Simulation summary

Task: estimate the AMSET without the carriers' screening of phonons (r2SCAN's bands fitted to HSE06's, with spin-orbit coupling) result for HgAsP (space group Pna21) (temperature: 600, bands: hse06, carriers: holes, doping: 19).
Answer: mobility of holes at 600 K by AMSET 44 cm²/(V s), mobility of holes at 600 K by AMSET along the second-best axis 36 cm²/(V s), share of polar phonons in the pure crystal's scattering of holes at 600 K 90 %, rate at which polar phonons scatter holes in the pure crystal at 600 K 80.1 per ps, mobility with 10¹⁹ holes per cm³ at 600 K by AMSET 39 cm²/(V s) and conductivity with 10¹⁹ holes per cm³ at 600 K by AMSET 63 S/cm

Q: What does AMSET without the carriers' screening of phonons (r2SCAN's bands fitted to HSE06's, with spin-orbit coupling) give for the cesium nickel oxide Cs2NiO4 (space group Pnma) (temperature: 600, bands: hse06, carriers: holes, doping: 19)?
A: The mobility of holes at 600 K by AMSET is 0.0 cm²/(V s), the mobility of holes at 600 K by AMSET along the second-best axis is 0.0 cm²/(V s), the share of polar phonons in the pure crystal's scattering of holes at 600 K is 99 %, the rate at which polar phonons scatter holes in the pure crystal at 600 K is 1987.6 per ps, the mobility with 10¹⁹ holes per cm³ at 600 K by AMSET is 0.0 cm²/(V s) and the conductivity with 10¹⁹ holes per cm³ at 600 K by AMSET is 0.00 S/cm.

Task: estimate the AMSET without the carriers' screening of phonons (r2SCAN's bands fitted to HSE06's, with spin-orbit coupling) result for the calcium lead telluride CaPb4Te5 (space group I4/m) (temperature: 600, bands: hse06, carriers: holes, doping: 19).
Answer: mobility of holes at 600 K by AMSET 42 cm²/(V s), mobility of holes at 600 K by AMSET along the second-best axis 42 cm²/(V s), share of polar phonons in the pure crystal's scattering of holes at 600 K 97 %, rate at which polar phonons scatter holes in the pure crystal at 600 K 146.9 per ps, mobility with 10¹⁹ holes per cm³ at 600 K by AMSET 41 cm²/(V s) and conductivity with 10¹⁹ holes per cm³ at 600 K by AMSET 66 S/cm

Q: What does AMSET without the carriers' screening of phonons (r2SCAN's bands fitted to HSE06's, with spin-orbit coupling) give for the silver indium aluminum oxide Ag2InAlO4 (space group P-3m1)?
A: The mobility of holes at 600 K by AMSET is 3 cm²/(V s), the peak power factor with holes at 600 K by AMSET is 16.9 μW/(cm K²), the Seebeck coefficient with 10¹⁹ holes per cm³ at 600 K by AMSET is 609 μV/K, the peak figure of merit with holes at 600 K for an assumed lattice is 0.76, the mobility of holes at 600 K by AMSET along the second-best axis is 4 cm²/(V s) and the rate at which polar phonons scatter holes in the pure crystal at 600 K is 206.0 per ps.

Task: estimate the AMSET without the carriers' screening of phonons (r2SCAN's bands fitted to HSE06's, with spin-orbit coupling) result for stannite Cu2HgSiTe4 (space group I-42m) (temperature: 600, bands: hse06, carriers: holes, doping: 19).
Answer: mobility of holes at 600 K by AMSET 69 cm²/(V s), mobility of holes at 600 K by AMSET along the second-best axis 65 cm²/(V s), share of polar phonons in the pure crystal's scattering of holes at 600 K 92 %, rate at which polar phonons scatter holes in the pure crystal at 600 K 50.9 per ps, mobility with 10¹⁹ holes per cm³ at 600 K by AMSET 58 cm²/(V s) and conductivity with 10¹⁹ holes per cm³ at 600 K by AMSET 92 S/cm

Q: What does AMSET without the carriers' screening of phonons (r2SCAN's bands fitted to HSE06's, with spin-orbit coupling) give for the strontium copper oxide Sr5Cu2O8 (space group I4/mmm)?
A: The mobility of holes at 600 K by AMSET is 2 cm²/(V s), the peak power factor with holes at 600 K by AMSET is 2.7 μW/(cm K²), the Seebeck coefficient with 10¹⁹ holes per cm³ at 600 K by AMSET is 449 μV/K, the peak figure of merit with holes at 600 K for an assumed lattice is 0.15, the mobility of holes at 600 K by AMSET along the second-best axis is 3 cm²/(V s) and the rate at which polar phonons scatter holes in the pure crystal at 600 K is 551.1 per ps.

Q: What does AMSET without the carriers' screening of phonons (r2SCAN's bands fitted to HSE06's, with spin-orbit coupling) give for BaCaCd2Sn2P4 (space group R3m) (temperature: 600, bands: hse06, carriers: holes, doping: 19)?
A: The mobility of holes at 600 K by AMSET is 32 cm²/(V s), the mobility of holes at 600 K by AMSET along the second-best axis is 32 cm²/(V s), the share of polar phonons in the pure crystal's scattering of holes at 600 K is 94 %, the rate at which polar phonons scatter holes in the pure crystal at 600 K is 96.0 per ps, the mobility with 10¹⁹ holes per cm³ at 600 K by AMSET is 28 cm²/(V s) and the conductivity with 10¹⁹ holes per cm³ at 600 K by AMSET is 47 S/cm.

Task: estimate the AMSET without the carriers' screening of phonons (r2SCAN's bands fitted to HSE06's, with spin-orbit coupling) result for TlSe-type TlInS2 (temperature: 600, bands: hse06, carriers: holes, doping: 19).
Answer: mobility of holes at 600 K by AMSET 7 cm²/(V s), mobility of holes at 600 K by AMSET along the second-best axis 10 cm²/(V s), share of polar phonons in the pure crystal's scattering of holes at 600 K 97 %, rate at which polar phonons scatter holes in the pure crystal at 600 K 421.2 per ps, mobility with 10¹⁹ holes per cm³ at 600 K by AMSET 7 cm²/(V s) and conductivity with 10¹⁹ holes per cm³ at 600 K by AMSET 12 S/cm